When oxygen vacancy (V_O) in amorphous indium gallium zinc oxide with In:Ga:Zn = 1:3:2 is calculated with HISS (remark: a learned potential made the glass; not checked against measurements), the standard deviation over samples of the transition level (+2/0, between each charge's most stable site) is 0.20 eV.
We ran harmonic transition-state theory on RPBE//rev-vdW-DF2 on the reaction Ru(CH2CHCHCH2)(PhEt)* → Ru(CH2CHCHCH2)* + PhEt* on Ru(0001) precovered with 10.1 H per nm² (1.59 nm² cell, PhEt: ethylbenzene) (remark: the barrier may be far too high, as the path may not begin at the reactant's lowest pose; the search may have missed a lower arrangement of the layer; may be too fast, as any rise to the separated fragments isn't counted) and found that its log10 of the forward rate constant in s⁻¹ (200 °C) is 6.9, its log10 of the forward rate constant in s⁻¹ (300 °C) is 8.0, its log10 of the forward rate constant in s⁻¹ (400 °C) is 8.8 and its log10 of the reaction probability per collision from the gas (300 °C, if the layer doesn't block it) is -10.6.
We ran optB88-vdW//rev-vdW-DF2 on the reaction CH3NHC* → CH3NC* + H* on Ni(111) (remark: the same calculation in rev-vdW-DF2 missed its lab check) and found that its activation barrier from the adsorbed reactant is 1.35 eV.
When Sr$_{4}$Ti$_{3}$O$_{10}$ in the Ruddlesden-Popper structure ((001) film at +1% biaxial strain, space group Fmm2, the ideal Ruddlesden-Popper cell's axes a ≤ b, single domain at 0 K and fixed strain) is calculated with DFT-PBEsol (remark: the same calculation in r2SCAN+rVV10 missed its lab check; functionals disagree on whether it's polar; the cell is polar, so this may be a frozen ferroelectric's response; its symmetry isn't settled), the mean static permittivity is 180, the static permittivity normal to the film is 35.1, the static permittivity along a is 252, the static permittivity along b is 252 and the static permittivity along c is 35.1.